Simulation summary

## lithium nickel oxide (LiNiO2) (C2/m, no. 12), (001) face
r²SCAN+U+rVV10 results
surface energy per unit area: 1.3 J/m²

## Ba2GeSb2 (P21/c, no. 14), (011) face
r²SCAN+rVV10 results
surface energy per unit area: 0.6 J/m²

## YTa3N6 (Pmc21), (130) surface
r2SCAN meta-GGA results
surface energy per unit area: 1.1 J/m²

## As2SeS2 (R-3m, no. 166), (0001) face
r²SCAN+rVV10 results
surface energy per unit area: 0.2 J/m²